Relaxed structures from a DFT study of vtms adsorbed on Al/Cu-terminated η2-CuAl(001) (axes b < c < a)

They can include metastable forms and reference structures, such as a clean host or a free molecule. Learned potentials proposed many of the starting structures, and made any amorphous part.

A slab (Al60C5Cu55H12Si), relaxed in rev-vdW-DF2 with the first 80 atoms held:
133
Lattice="11.861 0 0 -5.7262 10.3872 0 0 0 30" pbc="T T F"
Al 3.222 1.439 6
Cu 5.719 1.651 6.026
Al -0.295 3.516 6
Cu 2.202 3.728 6.026
Al 8.048 5.594 6
Cu -1.315 5.806 6.026
Al 4.531 7.671 6
Cu 7.028 7.883 6.026
Al 1.013 9.749 6
Cu 3.511 9.961 6.026
Al 8.217 1.863 6.053
Al 4.699 3.94 6.053
Al 1.182 6.018 6.053
Al -2.335 8.095 6.053
Al 6.008 10.173 6.053
Cu 1.074 1.818 7.314
Cu 9.417 3.895 7.314
Cu 5.9 5.973 7.314
Cu 2.382 8.05 7.314
Cu -1.135 10.128 7.314
Cu 10.333 1.429 7.399
Cu 6.815 3.507 7.399
Cu 3.298 5.584 7.399
Cu -0.219 7.662 7.399
Cu -3.737 9.739 7.399
Al 5.745 1.694 8.638
Al 2.228 3.772 8.638
Al -1.29 5.849 8.638
Al 7.054 7.926 8.638
Al 3.536 10.004 8.638
Al 2.954 0.985 8.86
Al -0.563 3.063 8.86
Al 7.78 5.14 8.86
Al 4.263 7.217 8.86
Al 0.745 9.295 8.86
Al 0.163 0.276 9.083
Al 8.507 2.353 9.083
Al 4.989 4.431 9.083
Al 1.472 6.508 9.083
Al -2.046 8.586 9.083
Cu 7.436 0.541 10.321
Cu 3.919 2.618 10.321
Cu 0.401 4.696 10.321
Cu -3.116 6.773 10.321
Cu 5.227 8.851 10.321
Cu 4.834 0.152 10.406
Cu 1.317 2.229 10.406
Cu -2.201 4.307 10.406
Cu 6.143 6.384 10.406
Cu 2.625 8.462 10.406
Al 9.552 0.107 11.668
Cu 0.189 0.319 11.694
Al 2.686 0.531 11.72
Al 6.035 2.185 11.668
Cu 8.532 2.397 11.694
Al -0.832 2.608 11.72
Al 2.517 4.262 11.668
Cu 5.015 4.474 11.694
Al 7.512 4.686 11.72
Al -1 6.34 11.668
Cu 1.497 6.551 11.694
Al 3.995 6.763 11.72
Al -4.518 8.417 11.668
Cu -2.02 8.629 11.694
Al 0.477 8.841 11.72
Cu 7.404 0.486 12.982
Cu 3.886 2.564 12.982
Cu 0.369 4.641 12.982
Cu -3.148 6.718 12.982
Cu 5.195 8.796 12.982
Cu 4.802 0.097 13.067
Cu 1.284 2.175 13.067
Cu -2.233 4.252 13.067
Cu 6.111 6.33 13.067
Cu 2.593 8.407 13.067
Al 0.214 0.362 14.305
Al 8.557 2.44 14.305
Al 5.04 4.517 14.305
Al 1.523 6.595 14.305
Al -1.995 8.672 14.305
Al 5.782 1.764 14.53
Al 2.265 3.842 14.522
Al -1.253 5.917 14.528
Al 3.572 10.091 14.519
Al 7.08 7.928 14.605
Al 2.979 1.038 14.732
Al 7.839 5.158 14.744
Al 4.251 7.26 14.72
Al -0.535 3.1 14.752
Al 0.772 9.345 14.754
Cu 5.474 9.24 16.042
Cu -3.843 9.638 16.002
Cu 10.299 1.262 16.093
Cu 6.728 3.374 16.072
Cu 3.215 5.433 16.069
Cu -0.302 7.521 16.065
Cu 7.697 0.974 16.171
Cu 4.175 3.064 16.181
Cu 0.651 5.115 16.172
Cu -2.884 7.226 16.182
Al 8.928 3.055 17.109
Al 5.444 5.212 17.119
Al 1.896 7.215 17.114
Al -1.656 9.289 17.106
Cu 3.032 1.114 17.218
Al 1.932 3.269 17.23
Cu 7.869 5.324 17.241
Cu 4.354 7.38 17.2
Al 5.507 1.303 17.294
Cu -0.484 3.173 17.256
Al -1.527 5.464 17.303
Cu 0.837 9.446 17.256
Al 3.346 9.621 17.291
Al 0.489 0.739 17.61
Al 6.877 7.726 17.631
C -4.778 8.769 19.357
H 5.278 9.981 19.39
C -5.481 10.139 19.366
H -3.684 8.886 19.481
H 2.788 1.789 20.101
H -0.128 3.011 20.05
H 6.74 8.126 20.189
H 10.394 2.132 20.822
Si 0.634 0.771 20.904
C -0.39 2.356 20.899
H 3.094 0.295 21.013
C 2.469 1.202 20.978
H -0.235 2.933 21.825
H 2.694 1.795 21.878
H -4.942 9.251 22.527
H 5.263 9.893 22.452
C -5.534 10.176 22.453
H 0.381 0.38 23.363

A slab (Al60C5Cu55H12Si), relaxed in rev-vdW-DF2 with the first 80 atoms held:
133
Lattice="11.861 0 0 -5.7262 10.3872 0 0 0 30" pbc="T T F"
Al 3.222 1.439 6
Cu 5.719 1.651 6.026
Al -0.295 3.516 6
Cu 2.202 3.728 6.026
Al 8.048 5.594 6
Cu -1.315 5.806 6.026
Al 4.531 7.671 6
Cu 7.028 7.883 6.026
Al 1.013 9.749 6
Cu 3.511 9.961 6.026
Al 8.217 1.863 6.053
Al 4.699 3.94 6.053
Al 1.182 6.018 6.053
Al -2.335 8.095 6.053
Al 6.008 10.173 6.053
Cu 1.074 1.818 7.314
Cu 9.417 3.895 7.314
Cu 5.9 5.973 7.314
Cu 2.382 8.05 7.314
Cu -1.135 10.128 7.314
Cu 10.333 1.429 7.399
Cu 6.815 3.507 7.399
Cu 3.298 5.584 7.399
Cu -0.219 7.662 7.399
Cu -3.737 9.739 7.399
Al 5.745 1.694 8.638
Al 2.228 3.772 8.638
Al -1.29 5.849 8.638
Al 7.054 7.926 8.638
Al 3.536 10.004 8.638
Al 2.954 0.985 8.86
Al -0.563 3.063 8.86
Al 7.78 5.14 8.86
Al 4.263 7.217 8.86
Al 0.745 9.295 8.86
Al 0.163 0.276 9.083
Al 8.507 2.353 9.083
Al 4.989 4.431 9.083
Al 1.472 6.508 9.083
Al -2.046 8.586 9.083
Cu 7.436 0.541 10.321
Cu 3.919 2.618 10.321
Cu 0.401 4.696 10.321
Cu -3.116 6.773 10.321
Cu 5.227 8.851 10.321
Cu 4.834 0.152 10.406
Cu 1.317 2.229 10.406
Cu -2.201 4.307 10.406
Cu 6.143 6.384 10.406
Cu 2.625 8.462 10.406
Al 9.552 0.107 11.668
Cu 0.189 0.319 11.694
Al 2.686 0.531 11.72
Al 6.035 2.185 11.668
Cu 8.532 2.397 11.694
Al -0.832 2.608 11.72
Al 2.517 4.262 11.668
Cu 5.015 4.474 11.694
Al 7.512 4.686 11.72
Al -1 6.34 11.668
Cu 1.497 6.551 11.694
Al 3.995 6.763 11.72
Al -4.518 8.417 11.668
Cu -2.02 8.629 11.694
Al 0.477 8.841 11.72
Cu 7.404 0.486 12.982
Cu 3.886 2.564 12.982
Cu 0.369 4.641 12.982
Cu -3.148 6.718 12.982
Cu 5.195 8.796 12.982
Cu 4.802 0.097 13.067
Cu 1.284 2.175 13.067
Cu -2.233 4.252 13.067
Cu 6.111 6.33 13.067
Cu 2.593 8.407 13.067
Al 0.214 0.362 14.305
Al 8.557 2.44 14.305
Al 5.04 4.517 14.305
Al 1.523 6.595 14.305
Al -1.995 8.672 14.305
Al 5.788 1.757 14.534
Al 2.286 3.85 14.514
Al 7.095 7.992 14.527
Al 3.58 10.072 14.522
Al -1.298 5.874 14.604
Al 2.984 1.031 14.75
Al -0.518 3.077 14.72
Al 7.77 5.204 14.746
Al 0.782 9.339 14.732
Al 4.28 7.26 14.754
Cu -0.26 7.521 16.004
Cu 10.241 1.284 16.067
Cu 6.744 3.369 16.07
Cu 0.628 5.108 16.067
Cu 3.169 5.468 16.102
Cu -3.822 9.601 16.061
Cu 7.706 0.988 16.186
Cu 4.174 3.053 16.164
Cu -2.83 7.203 16.192
Cu 5.471 9.271 16.17
Al 0.575 0.986 17.122
Al 8.977 3.14 17.112
Al 5.408 5.143 17.101
Al -1.624 9.267 17.109
Cu -0.46 3.22 17.192
Cu 7.905 5.311 17.245
Cu 0.815 9.435 17.209
Al 3.237 9.504 17.234
Cu 3.041 1.137 17.251
Al 5.515 1.301 17.301
Al 1.99 3.413 17.279
Cu 4.316 7.34 17.259
Al 6.827 7.538 17.303
Al -1.373 5.64 17.632
Al 1.713 6.993 17.605
C -0.495 5.996 19.427
C 0.84 6.771 19.427
H 0.623 7.846 19.612
H 3.255 4.428 19.651
H -0.35 4.96 19.792
H 4.123 7.315 20.01
H -1.231 6.459 20.11
H 1.782 3.773 20.424
C 2.613 4.488 20.547
Si 1.995 6.252 20.82
C 3.49 7.399 20.911
H 3.185 8.454 21.002
H 3.218 4.142 21.401
H 4.119 7.155 21.782
H 0.22 5.635 22.478
C 1.088 6.311 22.473
H 0.721 7.328 22.684
H 1.751 6.015 23.301
